Simulation summary

When bulk BP (F-43m) in which C substitutes for 3.12% of the B (N_C = 1.3×10²¹ cm⁻³) (neutral dopants on a regular lattice, r2SCAN cell of the dopant-free crystal, SOC off) is calculated with LAK on r2SCAN geometries (remark: not checked against measurements), the change in energy on doping of the lowest level arising from the conduction band edge splitting is -0.170 eV, the spectral weight carried by the lowest level arising from the conduction-band-edge splitting is 74 %, the change in energy on doping of the second-lowest level arising from the conduction band edge splitting is 0.025 eV and the unfolding weight of the second CBM sublevel in order of increasing energy is 19 %.